DFT results

crystal, space group, system, method, remark, result
rhombohedral AgCuAl2, "R3m, No. 160", -1% equibiaxial strain in (11-20), GGA-PBE, doubtful, mean Fermi speed 8.057 10⁵ m/s
TiTaCo6, P4/mmm, -1% uniaxial strain along [100], PET-OMat-S (machine-learned potential), -, volume 12 Å^3/atom